Computed values

* clean NiAl(110) surface, surface Al atom (bonded to 6 Ni and 2 Al, and to O of the adsorbate; 0.2 Å above the adsorbate-free surface's top heavy atom) beside intact adsorbed MeOH, surface coverage 1.08 nm⁻²: r2SCAN+rVV10 shortest Al–Ni bond length 2.49 angstrom, longest Al-Ni bond distance 2.66 angstrom, shortest Al-Al bond distance 2.87 angstrom, largest bond length d(Al–Al) 2.88 angstrom, Al(surface)-O(adsorbate) bond distance 2.00 angstrom